First-principles data

Calculations on PbSi3C2Ge2 (P3m1, No. 156) with r²SCAN+rVV10 yield a D(E) averaged from about 0.2 eV below to about 0.2 eV above EF of 0.157 states/eV per atom.

With r²SCAN, we obtain for ordered Ta0.4Nb0.6P (Amm2, No. 38) a D(E) averaged from about 0.2 eV below to about 0.2 eV above EF of 0.168 states/eV per atom.

Calculations on Cd3Se2Te (P-3m1) with GGA-PBE yield a D(E) averaged from about 0.2 eV below to about 0.2 eV above EF of 0.222 states/eV per atom.

Calculations on NbNi3 (Pmmn, No. 59) (-1.2% biaxial strain parallel to (010)) with revTPSS yield a D(E) averaged from about 0.2 eV below to about 0.2 eV above EF of 0.659 states/eV per atom.